compound; case; theory; remark; intensity-weighted mean harmonic frequency [1/cm]
(101)-oriented alpha-cristobalite SiO₂ with 4.9 Q3 Si-OH surface sites per nm²; "band of the bend of OH bonded to Si (mixed with the motion of the slab's own bonds; the lower in wavenumber of 2 such; 2 modes per cell) at the reacting site after the step O-SiMe3* + ZrCl4 → O-ZrCl3* + SiMe3Cl (earlier: SiMe3(NMe2) binds at O-H and loses NMe2 as HNMe2), cell area 1.6 nm²"; PBEsol; "such values missed their lab check in r2SCAN+rVV10; the product may have lower forms; less sure, as it couples to atoms that were held"; 847